First-principles data

Compound & Space group & System & Method & Remark & Result \\
\hline
zincite (ZnO) & - & nitrogen–sodium defect pair (N_O–Na_Zn), charge -1, spin 1/2, about C3v symmetry, nucleus: O with 4 Zn at 1.96 to 2.01 Å, 3.01 Å from the atom with the most spin, mean of 3 alike & DD-PBE0 on HSE06 geometries & - & isotropic part of the ¹⁷O hyperfine tensor -12.4 MHz; anisotropic ¹⁷O hyperfine coupling constant b (A∥ = a + 2b) -4.33 MHz; ¹⁷O nuclear quadrupole coupling e²Qq/h 0.48 MHz; site spin magnetisation (Voronoi-cell integration) 0.023 electrons \\
α-Al2O3 & - & magnesium–zirconium defect pair (Mg_Al–Zr_Al), in its lowest form at each charge & DD-r2SCAN & not checked against measurements & charge-state -1 relaxation volume, Fermi level pinned to the valence band edge 16.7 Å3; trace of the relaxation volume tensor for q = -1, EF at the CBM 8.7 Å3 \\
H interstitial defect near the HfO2–GaAs(110) interface & - & 5.4 Å into the amorphous HfO2 from interface 1, the upper (110) face of GaAs against HfO2, bonded to 1 O at charge +1, bonded to 2 Hf at charge -1 & r2SCAN & one site in one model; the H stays a proton, with its electrons on the stack's own atoms; the same calculation in HSE06 missed its lab check & U_eff (q = 0) -2.97 eV \\
H-terminated Si(100)-(2×1) (one H per dimer atom) & - & etch step (*Si)2(*SiH)Si• + C2F6(g) → (*Si)2(*SiH)SiF + CF3(CF2)(g) (the dangling bond taking F from C2F6), 1.18 nm² cell & transition-state theory on RPBE//r2SCAN+rVV10 & r2SCAN+rVV10 missed its lab check on barriers; semilocal DFT tends to lower or remove radicals' barriers & log10 of the forward rate per vacant site (s⁻¹) from the gas at a reactant partial pressure of 1 Torr and 25 °C -16.3; log10 of the forward rate per vacant site (s⁻¹) from the gas at a reactant partial pressure of 1 Torr and 250 °C -8.3; log10 of the forward rate per vacant site (s⁻¹) from the gas at a reactant partial pressure of 1 Torr and 600 °C -3.7 \\
otherwise H-terminated InN(0001) & - & reaction NH3(g) + C2H5* → NH2* + C2H6(g) (exchange with a surface group; the molecule's H atom bonds to the surface group's C atom, and the rest of the molecule stays on the surface) at a surface In atom, H on three top atoms in four, a neighbouring In bears H, 1.30 nm² cell & RPBE//r2SCAN+rVV10 & not checked against measurements; includes a rearrangement after desorption & product desorption energy -0.62 eV \\
HfZrO4 & P-1 & interstitial Cr, an ordered alloy & r2SCAN with HSE06 band edges & a lower state may be missing; less sure for a partly filled d or f shell; an unsure finite-size correction; the carriers may be the host's own; a charge may not be stable; the host's gap may be too narrow & (+5/+4) thermodynamic transition level above the valence band edge 0.35 eV; (+5/+4) thermodynamic transition level below the conduction band edge 5.03 eV \\
4H-SiC & - & phosphorus–titanium defect pair (P_Si–Ti_Si), in its lowest form at each charge & DD-r2SCAN & not checked against measurements & lowest eigenvalue of the elastic dipole tensor in charge state +1, with the Fermi level at the VBM (positive for lattice expansion) -3.0 eV; intermediate principal value of the force dipole tensor (elastic dipole, positive for dilation of the crystal) in the +1 charge state, EF at the valence band top 5.5 eV; largest principal value of the elastic dipole tensor in charge state +1 with the Fermi level at the VBM (positive for lattice expansion) 8.8 eV \\
otherwise H-covered Si(110) & - & reaction Br* + H* → HBr(g) (recombinative desorption) at two top atoms that face each other across a trough (Si-Br and Ge-H), 1.25 nm² cell & RPBE//r2SCAN+rVV10 & not checked against measurements & ΔE_rxn (to separated products) 2.31 eV \\
RuSi & Pm-3m, No. 221 & vacancy-mediated cobalt diffusion, on Ru's site, paired with a vacancy of Ru, rich limits set by the pure elements or spontaneous vacancies, ignoring other compounds & r2SCAN & this method missed its lab check; an upper bound; diffusion in real samples may be far faster & Ru-rich activation energy for diffusion via equilibrium vacancies 4.65 eV; Si-rich activation energy for diffusion via equilibrium vacancies 4.38 eV \\
Ir(111) with no preadsorbed species & - & band of the C-C stretch of CH bonded to two C and Co (mixed with the bend of CH bonded to two C and Co; the higher in wavenumber of 2 such; 2 modes per cell) at the reacting site after the step CoCp(CO)2 → Co(C5H5)(CO)* + CO*, 1.0 nm² cell & PBEsol & the product may have lower forms & avg. bond length (stretching bonds) 1.428 Å \\
single Ag adatom at a square-microfacet (A-type) step on the Re(0001) surface & - & - & transition-state theory on PBEsol with r2SCAN+rVV10's prefactor & the same calculation in r2SCAN+rVV10 missed its lab check on barriers & adatom jump rate per path on the terrace at 25 °C 1.4e+10 s⁻¹; adatom jump rate per path on the terrace at 100 °C 3.5e+10 s⁻¹ \\
the gas-phase abstraction Rh(Me-amd)(CO)2 + Br → Rh(CH3NC(CH3)NCH2)(CO)2 + HBr & - & Me-amd: N,N'-dimethylacetamidinate & ωB97X-D3(BJ) & - & length of the reacting C–H bond in the first reactant 1.10 Å; Mayer bond index for the C-H bond that reacts in the first reactant 0.96; Hirshfeld partial charge on the Rh atom of the first reactant 0.22 e; first-reactant Hirshfeld net charge on the reacting C -0.07 e \\
antiparallel, AbC CbA-stacked bilayer with MgCl2 over ZrS2 & - & sites lettered from the bottom, anions in capitals, strained to a common lattice & HSE06-D3(BJ) on r2SCAN+rVV10 geometries & not checked against measurements; sensitive to the layer spacing, which this method didn't relax & stacking energy ΔE_stack relative to the AbC AcB registry 77.55 meV per unit cell \\
monolayer GaSe-type AlSe on a polar monolayer of CuInP2Se6 & - & √3×√3 on 1×1 cells, rotated by 30°, the polar layer strained to fit, the polar layer's dipole towards GaSe-type AlSe, which lies on its side with the Cu & rev-vdW-DF2 with spin-orbit coupling & not checked against measurements & valence band top relative to E_vac on the upper side, at the folded-zone Γ point of the supercell -5.598 eV; proportion of the valence-band-edge state localised in layer 1 from the bottom 100 %; proportion of the valence-band-edge state localised in layer 2 from the bottom 0.00 %; conduction band minimum at the supercell Γ point relative to the vacuum level above -4.702 eV; fraction of the CBM probability density in layer 1 from the bottom 94 %; fraction of the CBM probability density in layer 2 from the bottom 6 % \\
F interstitial in amorphous Ga-Zn-O (Ga:Zn = 1:2) & - & Fermi level at the conduction band minimum, against ½F2 & HSE06 & a learned potential made the glass; not checked against measurements & site-to-site standard deviation of the formation energy in charge state -1 0.28 eV \\
gaseous Mn(OH)2 & - & name: dihydroxomanganese & G0W0@ωB97X-D3(BJ)//ωB97X-D3(BJ) & not checked against measurements & binding energy of occupied level 1 counted down from the HOMO, degenerate levels counted once 10.0 eV; binding energy of occupied level 2 counted down from the HOMO, degenerate levels counted once 10.5 eV; binding energy of occupied level 3 counted down from the HOMO, degenerate levels counted once 11.0 eV; binding energy of occupied level 4 counted down from the HOMO, degenerate levels counted once 11.3 eV; binding energy of occupied level 5 counted down from the HOMO, degenerate levels counted once 11.7 eV; binding energy of occupied level 6 counted down from the HOMO, degenerate levels counted once 12.1 eV \\
gas-phase ion-pair formation e⁻ + Pd(NH2)(acac) → Pd(acac)⁺ + NH2⁻ + e⁻ & - & acac: acetylacetonato & B2GP-PLYP-D3(BJ)//ωB97X-D3(BJ) & not checked against measurements & 0 K thermochemical limit for the reaction 9.08 eV \\
amorphous phase of In-Ga-Zn-O with 3:2:1 cation stoichiometry & - & O atom (neighbours Ga at 1.95 Å (which has 4 O), Zn at 2.04 Å (4 O), In at 2.20 Å (5 O), In at 2.29 Å (7 O); 2.91 Å from the defect) at an O vacancy holding one H (charge -1; as H on metal; the missing O was bonded to 1 In, 1 Ga and 2 Zn; nearest metals Ga at 1.8 Å, Zn at 1.8 Å, In at 2.4 Å, Zn at 2.4 Å and Ga at 2.6 Å) & LAK ΔSCF on r2SCAN geometries & not checked against measurements; a learned potential made the glass; it may ionize in a larger cell; metals trap two of the electrons, and in HSE06 such forms are almost never as stable as charge +1; without the cell's charged background, about 0.2 eV higher per unit of positive charge & ΔEB(O 1s) with respect to the pristine-film O average 0.05 eV \\
transition state of the gas-phase ligand exchange Ta(N(CH3)2)5 + BH3 → TaH(N(CH3)2)4 + BH2N(CH3)2 & - & singlet path, step 2 of 2 & ωB97X-D3(BJ) & - & scissile Ta–N bond distance 3.40 Å; tantalum-nitrogen bond order from Mayer analysis for the bond that the reaction breaks 0.03; scissile B–H bond distance 1.83 Å; boron-hydrogen bond order from Mayer analysis for the bond that the reaction breaks 0.20; r(Ta–H) for the bond made in the reaction 1.80 Å; Mayer bond index of the Ta-H bond that the reaction creates 0.78 \\
amorphous phase of In-Ga-Zn-O with 1:1:2 cation stoichiometry & - & Zn atom (bonded to 5 O; 2.60 Å from the defect) at interstitial H (charge -1; as a hydroxyl; nearest metals Zn at 2.5 Å, Ga at 2.5 Å, Zn at 2.6 Å, Ga at 2.7 Å and Zn at 2.8 Å) & LAK on r2SCAN geometries & such values missed their lab check; a learned potential made the glass; metals trap two of the electrons, and in HSE06 such forms are almost never as stable as charge +1; includes a lasting rearrangement of the glass; the sign means little, as η is near 1 & C_Q(⁶⁷Zn) -23.6 MHz \\
CH3C(O)2CHC(O)O adsorbate on Rh(100) & - & - & RPBE//rev-vdW-DF2 & the same calculation in rev-vdW-DF2 missed its lab check & ΔE_form with CH4, H2O and H2 gases as the energy reference 7.33 eV \\
bixbyite In2O3 & - & titanium–vacancy defect pair (Ti_In–V_In), on the In site with 6 O neighbours at a mean 2.18 Å and the In site with 6 O neighbours at a mean 2.19 Å, net spin 1 μB at charge -1 and 0 μB at charge -2, in a metastable form at charge -1 & HSE06 & one charge is never the lowest (negative U); such values missed their lab check & ΔE_rel at q = -1, initial geometry q = -2 0.91 eV; Huang–Rhys factor S for relaxation in charge state -1 from the geometry of charge state -2 28; effective harmonic phonon energy of the q = -1 potential energy curve in the -1/-2 configuration coordinate diagram 28 meV; ΔE_rel at q = -2, initial geometry q = -1 1.15 eV; Huang–Rhys factor S for relaxation in charge state -2 from the geometry of charge state -1 32; effective harmonic phonon energy of the q = -2 potential energy curve in the -1/-2 configuration coordinate diagram 32 meV \\
gas-phase conversion of SiH2I2 to SiHI2SiCl3 via silylation by SiHCl3 with release of H2 & - & - & ωB97X-D3(BJ) & - & ΔS_rxn at 298 K and 1 bar -45.5 J/(mol K); ΣZPE(products) − ΣZPE(reactants) -15.3 kJ mol⁻¹ \\
Sc_ad on free-standing ML 2H-MoTe2 & - & - & HSE06 & such values missed their lab check & (+2/+1) thermodynamic transition level above the valence band edge 0.24 eV; (+2/+1) thermodynamic transition level below the conduction band edge 1.33 eV; absolute (+2/+1) transition level (vacuum level = 0) -4.97 eV \\
monoclinic ZrO2 & P21/c & Ir on Zr's site, charge +2, spin 3/2, about C1 symmetry, nucleus: Zr with 7 O at 2.03 to 2.42 Å, 3.4 Å from the atom with the most spin & HSE06 & hardly checked against measurements for such a metal; the isotropic part is numerically unsure by about 3 MHz; the isotropic part lacks core polarization & ⁹¹Zr Fermi contact term A_iso -4.47 MHz \\
hexagonal La2O3 & - & titanium on the lanthanum site (Ti_La), net spin 0 μB at charge -1 and 1 μB at charge -2 & DD-r2SCAN & the spin is unsure; a lower electronic state was found; the host also self-traps holes; such values missed their lab check & PL band width W(0 K) for hole capture by the -2 state 0.46 eV \\
Co & P63/mmc & cleavage through a sheet of Bi on Co sites in the (0001) plane, 4.78 Bi per nm² or 1 per 4 primitive cells of the plane, neutral cell, cut between atomic planes 1.98 Å apart & r2SCAN on rescaled PBEsol geometries & not checked against measurements & W_sep(with Bi) − W_sep(pure) per Bi atom for rigid cleavage -2.21 eV; rigid-block cohesive strength estimated at the separation of maximum traction in PBEsol 21.0 GPa; relative change in maximum cleavage stress compared with the pristine crystal, estimated at the PBEsol peak-stress separation -39.6 % \\
amorphous phase of In-Ga-Zn-O with 1:2:1 cation stoichiometry & - & O atom (of a hydroxyl; neighbours Ga at 1.84 Å (which has 4 O), Zn at 2.11 Å (5 O); H at 0.989 Å; 0.99 Å from the defect) at an O vacancy holding two H (charge +2; as one H on metal and a hydroxyl; the missing O was bonded to 2 Ga and 1 Zn; nearest metals Ga at 1.7 Å, Zn at 2.1 Å, Ga at 2.9 Å, Ga at 3.1 Å and Zn at 3.3 Å) & r2SCAN & such values missed their lab check; a learned potential made the glass; includes a lasting rearrangement of the glass & C_Q(¹⁷O) 5.81 MHz; quadrupolar asymmetry parameter ηQ 0.75 \\
AlN(0001):F (3 F per 4 top Al) & - & reaction Al(OCH3)2* + F* + Si(CH3)3(OCH3)(g) → Al(OCH3)3* + SiF(CH3)3(g) at a top Al atom (originally bonded to 3 N and 3 F), 1.33 nm² cell & rev-vdW-DF2//r2SCAN+rVV10 & not checked against measurements; a state may be metastable; the polar slab has an unscreened field & reaction energy of the ligand's uptake -0.41 eV \\
h-BN & - & aluminum–beryllium defect pair (Al_B–Be_B), at the measured lattice, charge +1, spin 1, about C1 symmetry, nucleus: N with 2 B at 1.44 to 1.45 Å and 1 Be at 1.58 Å, 2.73 Å from the atom with the most spin & DD-PBE0 on HSE06 geometries & - & ¹⁴N isotropic hyperfine coupling constant 6.90 MHz; ¹⁴N dipolar HFCC A_dip (A∥ = A_iso + 2A_dip) 11.4 MHz; ¹⁴N NQCC 4.08 MHz; site spin magnetisation (Voronoi-cell integration) 0.458 electrons \\
ZrSiO4 & I4_1/amd, No. 141 & fluorine–phosphorus defect pair (F_O–P_Si), charge 0, Cs symmetry & PBEsol at r2SCAN's lattice & - & mean P–O distance (defect P to 3 O neighbours) 1.595 Å; smallest bond length r(F–Zr) at the defect centre 2.076 Å \\
Ruddlesden-Popper Ca5Zr4O13 & - & stress-free, space group Cmc21, the ideal Ruddlesden-Popper cell's axes a ≤ b & PBEsol & not checked against measurements & polar displacement parallel to a averaged over zirconium sites 0.023 Å; mean Zr polar displacement along the b axis 0.023 Å; c component of the average Zr polar displacement 0.000 Å; polarization estimated from nominal ionic charges 8.5 μC cm⁻² \\